Computed values

With rev-vdW-DF2//r2SCAN+rVV10, we obtain for a neutral Mg atom on In's site in clean (2×2)-reconstructed InN(0001) with indium adatoms (1.30 nm² cell) (remark: r2SCAN+rVV10 missed its lab check; its electronic state is in doubt; the polar slab has an unscreened field) a segregation energy from the fifth atomic layer to an adatom's place (negative if favourable) of 1.34 eV, a segregation energy from the fifth atomic layer to the top atomic layer (a threefold site) (negative if favourable) of -0.48 eV and a segregation energy from the fifth atomic layer to the third atomic layer (negative if favourable) of -0.21 eV.
Calculations on a neutral Zn atom on Ga's site in clean GaN(0001)-2×2 with Ga adatoms (1.05 nm² cell) with rev-vdW-DF2//r2SCAN+rVV10 (remark: r2SCAN+rVV10 missed its lab check; the polar slab has an unscreened field) yield a segregation energy from the fifth atomic layer to an adatom's place (negative if favourable) of -0.58 eV, a segregation energy from the fifth atomic layer to the top atomic layer (a site that bears an adatom) (negative if favourable) of -0.59 eV, a segregation energy from the fifth atomic layer to the top atomic layer (a threefold site) (negative if favourable) of -0.70 eV and a segregation energy from the fifth atomic layer to the third atomic layer (negative if favourable) of -0.24 eV.
Calculations on a neutral Si atom on Ga's site in clean (2×2)-reconstructed GaN(0001) with gallium adatoms (1.05 nm² cell) with HSE06-D3(BJ)//r2SCAN+rVV10 (remark: r2SCAN+rVV10 missed its lab check; the polar slab has an unscreened field) yield a segregation energy from the fifth atomic layer to an adatom's place (negative if favourable) of 0.41 eV, a segregation energy from the fifth atomic layer to the top atomic layer (a site that bears an adatom) (negative if favourable) of -0.09 eV, a segregation energy from the fifth atomic layer to the top atomic layer (a threefold site) (negative if favourable) of 0.06 eV and a segregation energy from the fifth atomic layer to the third atomic layer (negative if favourable) of -0.62 eV.
Calculations on a neutral C atom on As's site in bare GaAs(111)B-(2×2) (1.66 nm² cell) with RPBE//r2SCAN+rVV10 (remark: r2SCAN+rVV10 missed its lab check) yield a segregation energy from the fifth atomic layer to an adatom's place (negative if favourable) of 0.74 eV, a segregation energy from the fifth atomic layer to the top atomic layer (a site that bears an adatom) (negative if favourable) of 0.06 eV, a segregation energy from the fifth atomic layer to the top atomic layer (a threefold site) (negative if favourable) of 0.43 eV and a segregation energy from the fifth atomic layer to the third atomic layer (negative if favourable) of -0.29 eV.
With rev-vdW-DF2//r2SCAN+rVV10, we obtain for a neutral Ge atom on Ga's site in clean (2×2)-reconstructed GaN(0001) with gallium adatoms (1.05 nm² cell) (remark: r2SCAN+rVV10 missed its lab check; the polar slab has an unscreened field) a segregation energy from the fifth atomic layer to an adatom's place (negative if favourable) of -1.45 eV, a segregation energy from the fifth atomic layer to the top atomic layer (a threefold site) (negative if favourable) of -0.59 eV and a segregation energy from the fifth atomic layer to the third atomic layer (negative if favourable) of -0.40 eV.
Calculations on a neutral Sb atom on As's site in clean GaAs(111)B-2×2 (1.66 nm² cell) with ωB97M-V//r2SCAN+rVV10 (remark: r2SCAN+rVV10 missed its lab check) yield a segregation energy from the fifth atomic layer to an adatom's place (negative if favourable) of -0.57 eV, a segregation energy from the fifth atomic layer to the top atomic layer (a site that bears an adatom) (negative if favourable) of -0.15 eV, a segregation energy from the fifth atomic layer to the top atomic layer (a threefold site) (negative if favourable) of -0.25 eV and a segregation energy from the fifth atomic layer to the third atomic layer (negative if favourable) of -0.02 eV.
With ωB97M-V//r2SCAN+rVV10, we obtain for a neutral B atom on Al's site in clean (2×2)-reconstructed AlN(0001) with aluminum adatoms (1.00 nm² cell) (remark: r2SCAN+rVV10 missed its lab check) a segregation energy from the fifth atomic layer to an adatom's place (negative if favourable) of -1.80 eV, a segregation energy from the fifth atomic layer to the top atomic layer (a site that bears an adatom) (negative if favourable) of -0.49 eV, a segregation energy from the fifth atomic layer to the top atomic layer (a threefold site) (negative if favourable) of -0.84 eV and a segregation energy from the fifth atomic layer to the third atomic layer (negative if favourable) of -0.16 eV.
With RPBE//r2SCAN+rVV10, we obtain for a neutral In atom on Al's site in Al-adatom (2 × 2) structure of the clean AlN(0001) surface (1.00 nm² cell) (remark: r2SCAN+rVV10 missed its lab check) a segregation energy from the fifth atomic layer to an adatom's place (negative if favourable) of -3.91 eV, a segregation energy from the fifth atomic layer to the top atomic layer (a site that bears an adatom) (negative if favourable) of -1.89 eV, a segregation energy from the fifth atomic layer to the top atomic layer (a threefold site) (negative if favourable) of -1.94 eV and a segregation energy from the fifth atomic layer to the third atomic layer (negative if favourable) of -0.11 eV.
With r2SCAN+rVV10, we obtain for a neutral Sn atom on Ga's site in clean (2×2)-reconstructed GaN(0001) with gallium adatoms (1.05 nm² cell) (remark: this method missed its lab check; includes a rearrangement of the surface; the polar slab has an unscreened field) a segregation energy from the fifth atomic layer to an adatom's place (negative if favourable) of -3.11 eV.